| compound | symmetry | case | theory | formation energy [eV] |
|---|---|---|---|---|
| Sc₂AlInN₄ | Pmm2 | neutral N vacancy (site 2 of 4), biaxially strained by -1.6% in the (001) plane (ordered-cell indices), supercell of 32 atoms, chemical potentials of the pure elements | PET-OMat-S (machine-learned potential) | 2.12 |